Computed values

PtAgBr6 [C2/m]
functional: r2SCAN+D3(BJ)
average of the 6 shortest interatomic distances from the Pt site: 2.490 Å